Computed values

Calculations on Bi2SnSe (P2_1/m, monoclinic) with r2SCAN+rVV10 yield a ⟨q_Bader⟩(Sn) of 0.84 e, a ⟨q_Bader⟩(Bi) of 0.03 e and a ⟨q_Bader⟩(Se) of -0.89 e.
With r²SCAN, we obtain for AlY2 (P6_3/mmc, hexagonal) an unscreened plasma energy of the conduction electrons of 2.87 eV, a lowest bare plasma energy over all polarisations of 2.55 eV, a lowest plasmon excitation energy of 12.93 eV, a Q_LSP (−ε′/ε″) at 633 nm of 0.09, a total solar absorptance of an opaque surface of 48 % and a VLT (10 nm film) of 34 %.